| Crystal | System | Theory | Remark | Ground-state Bader charge of W [e] | Bader atomic charge q(W) in the core-hole final state, hole charge counted [e] |
|---|---|---|---|---|---|
| bare W(110) surface | surface W atom (bonded to 10 W, and to S of the adsorbate; 0.1 Å above the adsorbate-free surface's top heavy atom; one of 2 alike) beside intact adsorbed HexSH, adsorption density 0.88 nm⁻² | r2SCAN on r2SCAN+rVV10 geometries | at best metastable, as a reacted form is lower | 0.13 | -0.46 |